Calculated properties

Crystal & Space group & Theory & Energy of mixing from SrPt4Sb6 and SrPt4P6 in the C2/c structure [meV/atom] \\
\hline
monoclinic SrPt₄Sb₄P₂ & Cc, monoclinic & r2SCAN & 50.31 \\